Computed values

1. otherwise H-covered Si(001)-2×1 with rebonded SB steps, reaction SiHCl3(g) → SiCl3* + H* (dissociative adsorption) at the two atoms of the upper terrace's last dimer (bare Si and bare Si), 4.73 nm² cell: RPBE//r2SCAN+rVV10 (remark: not checked against measurements) reactant adsorption energy (negative if bound) 0.25 eV, energy of reaction, from isolated reactants to product -1.65 eV
2. hydroxylated α-cristobalite SiO₂(101) with 4.9 single silanols per nm², etch step (*CH2)(*O)2SiF + H(g) → (*O)2SiF• + *CH3 (H• breaking the Si-C back bond, from the C side; CH2 in place of one of the site's O neighbours), 1.63 nm² surface cell: ωB97M-V//r2SCAN+rVV10 with a CCSD(T) cluster correction (remark: not checked against measurements) reactant adsorption energy before reaction (negative means binding) 0.01 eV